## KBa2SbO [P4/mmm]
MACE-MPA-0 (machine-learned potential) results
E_form: -1.51 eV atom⁻¹

## Cs2ScGaTe4 [C2]
PBEsol results
transverse elastic wave velocity in the polycrystal: 1.137 km s⁻¹
ΘD (elastic): 109.9 K

## triclinic Pb2HfTiSe6 [P-1, no. 2]
AM05 results
remark: doubtful: it includes the strain energy of another functional's geometry
mixing enthalpy with respect to P-1 PbHfSe3 and P-1 PbTiSe3: 7.258 meV atom⁻¹

## orthorhombic Ga3AlP3N [Amm2, no. 38]
r2SCAN results
E_form: -0.49 eV atom⁻¹